First-principles data

According to transition-state theory on rev-vdW-DF2//r²SCAN+rVV10, (cyclopentadienyl)tris(dimethylamido)hafnium adsorbed on a full inhibitor layer of 2,2,6,6-tetramethyl-3,5-heptanedione (enol) (bound by Hthd + OH* → C11H19O2* + H2O; 1.4 per nm²), less one molecule per cell, on amorphous SiO2 with 4.1 OH per nm² (1.45 nm² cell, gas at 10 Pa) (remark: not checked against measurements; one patch of a glass that a learned potential made; the slab has a lower form; with estimated vibrations) has a log10 of the equilibrium fractional coverage by the intact molecule, ignoring reactions (250 °C) of -7.2. According to transition-state theory on optB88-vdW//r²SCAN+rVV10, HfCl4 adsorbed on a full inhibitor layer of butanethiol (bound by BuSH + OH* → C4H9S* + H2O; 5.6 per nm²) on OH-covered Cu2O(100) (5.6 bridging OH per nm²), a model for native Cu oxide (surface cell area 1.43 nm², p = 10 Pa) (remark: not checked against measurements; with estimated vibrations) has a log10 of the equilibrium fractional coverage by the intact molecule, ignoring reactions (250 °C) of -9.2. At the transition-state theory on r²SCAN+rVV10 level, MoCl5 adsorbed on a full inhibitor layer of phenol (bound by phenol → C6H5O* + ½ H2; 2.6 per nm²) on bare (110) face of molybdenum (surface cell area 1.54 nm², p = 10 Pa) (remark: not checked against measurements; each molecule is taken to wait as the bound ion; the adsorbed precursor is ionized, so this holds only at about one per cell; with estimated vibrations) shows a log10 of the equilibrium fractional coverage by the intact molecule, ignoring reactions (400 °C) of -1.4. At the transition-state theory on optB88-vdW//r²SCAN+rVV10 level, bis(ethylcyclopentadienyl)ruthenium adsorbed on a full inhibitor layer of trimethoxy(propyl)silane (bound by Si(nPr)(OMe)3 → SiC6H15O3* + ½ H2; 1.9 per nm²), less one molecule per cell, on bare (0001) face of ruthenium (surface cell area 1.57 nm², p = 10 Pa) (remark: not checked against measurements; with estimated vibrations) shows a log10 of the equilibrium fractional coverage by the intact molecule, ignoring reactions (250 °C) of -0.7. According to transition-state theory on r²SCAN+rVV10, bis(ethylcyclopentadienyl)ruthenium adsorbed on a full inhibitor layer of (dimethylamino)trimethylsilane (bound by SiMe3(NMe2) → SiC5H14N* + ½ H2; 2.0 per nm²) on bare (110) face of tungsten (surface cell area 1.48 nm², p = 10 Pa) (remark: not checked against measurements; with estimated vibrations) has a log10 of the equilibrium fractional coverage by the intact molecule, ignoring reactions (250 °C) of -8.9. At the transition-state theory on optB88-vdW//r²SCAN+rVV10 level, thiophene adsorbed on amorphous HfO2 surface bearing 6.7 OH groups per nm² (surface cell area 1.19 nm², p = 10 Pa) (remark: not checked against measurements; one patch of a glass that a learned potential made) shows a log10 of the equilibrium fractional coverage by the intact molecule, ignoring reactions (250 °C) of -4.6. According to transition-state theory on HSE06-D3(BJ)//r²SCAN+rVV10, MoO2Cl2 adsorbed on a full inhibitor layer of pyrrole (bound by pyrrole + OH* → C4H4N* + H2O; 2.7 per nm²) on amorphous Al2O3 surface bearing 7.2 OH groups per nm² (surface cell area 1.11 nm², p = 10 Pa) (remark: not checked against measurements; one patch of a glass that a learned potential made; the slab has a lower form; with estimated vibrations) has a log10 of the equilibrium fractional coverage by the intact molecule, ignoring reactions (400 °C) of -5.7. According to transition-state theory on rev-vdW-DF2//r²SCAN+rVV10, WCl5 adsorbed on amorphous Si3N4 with 4.3 NH2 and 4.3 NH per nm² (1.16 nm² cell, gas at 10 Pa) (remark: not checked against measurements; includes a surface proton's move; one patch of a glass that a learned potential made; the slab has a lower form) has a log10 of the equilibrium fractional coverage by the intact molecule, ignoring reactions (250 °C) of 0.0. At the transition-state theory on rev-vdW-DF2//r²SCAN+rVV10 level, MoO2Cl2 adsorbed on a full inhibitor layer of pyridine (bound by pyridine → C5H4N* + ½ H2; 4.5 per nm²), less one molecule per cell, on clean TiN(100) (surface cell area 1.78 nm², p = 10 Pa) (remark: not checked against measurements; the adsorbed precursor is ionized, so this holds only at about one per cell; with estimated vibrations) shows a log10 of the equilibrium fractional coverage by the intact molecule, ignoring reactions (400 °C) of -5.9. At the transition-state theory on r²SCAN+rVV10 level, RuO4 adsorbed on a full inhibitor layer of aniline (bound by aniline → C6H6N* + ½ H2; 5.4 per nm²) on bare (111) face of copper (surface cell area 1.48 nm², p = 10 Pa) (remark: not checked against measurements; with estimated vibrations) shows a log10 of the equilibrium fractional coverage by the intact molecule, ignoring reactions (250 °C) of -6.1.